ordered MoSe<sub>1.5</sub>S<sub>0.5</sub> [P3m1], S-site N (N<sub>S</sub>) by r2SCAN+rVV10 with HSE06 band edges -> number of singly occupied orbitals in the 0 charge state 1, number of singly occupied orbitals in the -1 charge state 0.00
AgCuGa<sub>2</sub>Te<sub>2</sub>Se<sub>2</sub> [C2], Se-site F (F<sub>Se</sub>), optimal growth conditions for forming the defect by r2SCAN+rVV10 with HSE06 band edges -> formation energy ΔE<sub>f</sub> with the Fermi level at the center of the bandgap 1.67 eV
(Ta<sub>x</sub>V<sub>1−x</sub>)<sub>2</sub>C (x = 0.738) [P-3m1], random substitutional alloy by r²SCAN -> average Ta–C bond length 2.17 Å, average V–C bond length 2.08 Å
α-Al<sub>2</sub>O<sub>3</sub> [R-3c], Ge-vacancy pair (Ge<sub>Al</sub>–V<sub>O</sub>) by HSE06 (remark: Ge_Al–v_O(-3) can rearrange into a lower defect; Ge_Al–v_O can rearrange into a lower defect; some electrons of Ge_Al(-3) may be the host's own) -> E<sub>b</sub> (isolated defects minus complex) for E<sub>F</sub> at the CBM 2.91 eV
Y<sub>2</sub>WO<sub>6</sub> [P2<sub>1</sub>2<sub>1</sub>2<sub>1</sub>], neutral W vacancy (V<sub>W</sub>), 4a site (0.07, 0.48, 0.06), W-rich conditions by r²SCAN -> ΔE<sub>f</sub> 13.94 eV
C<sub>14</sub>H<sub>8</sub>Cu<sub>2</sub>N<sub>6</sub>O [C2/c], neutral H vacancy (V<sub>H</sub>), 8f (0.21, 0.12, 0.8), under hydrogen-rich growth conditions by r2SCAN+rVV10 -> defect formation energy without geometry optimisation 2.78 eV, net moment change 1 Bohr magnetons
half-Heusler ZrNiBi, isolated Fe impurity by r²SCAN (remark: it replaces Bi) -> solution energy referenced to the solute chemical potential at saturation -1.28 eV, ΔV -9.0 Å³ per solute atom, μ<sub>solute</sub> 2.3 Bohr magnetons
Sr6FeIr2O12 [C2/m] by r²SCAN -> distance between the nearest iridium and oxygen atoms 1.94 Å, distance between the nearest iron and oxygen atoms 1.98 Å, distance between the nearest strontium and oxygen atoms 2.43 Å
MgHgSi<sub>2</sub>As<sub>4</sub>(001) [I-4], outermost layer a half-occupied layer of HgSi, subsurface 2 As, from the bulk band edges by HSE06 -> IP 5.40 eV
GeS<sub>1−x</sub>Se<sub>x</sub> (x = 0.104) [Pnma], random substitutional alloy by r2SCAN+rVV10 -> formation energy -0.27 eV per atom
BaGaGe [P63/mmc], (10-10) surface, ending in 0.5 Ba (out of 2 Ba) over Ga (out of GaGe), Ge (out of GaGe), 1.5 Ba (out of 2 Ba) and GaGe by r²SCAN -> E<sub>vac</sub> − E<sub>F</sub> 2.58 eV
Bi<sub>6</sub>ZnO<sub>7</sub>(PO<sub>4</sub>)<sub>2</sub> [C2], hole trapped by its own lattice distortion by r²SCAN -> polaron binding energy 0.52 eV, level position above the VBM 1.87 eV, distortion energy E<sub>dist</sub> 1.35 eV, activation energy for hopping 0.22 eV
La<sub>2</sub>CoGa<sub>6</sub>(111) [Fm-3m], outermost layer 3 Ga, subsurface La by r²SCAN -> surface energy γ 1.16 J/m²
BaAgP [P63/mmc], (0001) surface, ending in half a plane of Ba over AgP by r2SCAN+rVV10 (remark: The ionisation energy lies outside the usual range, so it may be wrong) -> mean in-plane tensile surface stress 0.5 N/m
PdGeS<sub>3</sub> [C2/m], Ge-on-S antisite defect (Ge<sub>S</sub>), 4i site at (0.42, 0, 0.71) by r2SCAN+rVV10 with HSE06 band edges (remark: further charges may be stable) -> (1+/2+) charge transition level above the VBM 0.62 eV, (1+/2+) charge transition level below the CBM 1.60 eV, (0/1+) charge transition level above the VBM 0.70 eV, (0/1+) charge transition level below the CBM 1.53 eV, (1−/0) charge transition level above the VBM 1.65 eV, (1−/0) charge transition level below the CBM 0.57 eV
AgIn(SO<sub>4</sub>)<sub>2</sub> [C2/m], O-site F (F<sub>O</sub>), 4i site at (0.27, 0, 0.11) by r2SCAN with HSE06 band edges -> (1−/1+) charge transition level above the VBM 2.34 eV, (1−/1+) charge transition level below the CBM 1.97 eV